Simulation summary

1. Na2CdSiSe2S2 (C2): hybrid DFT (HSE06) E_mix (ref. Na2CdSiSe4 and Na2CdSiS4, both I-42m) 0.695 meV per atom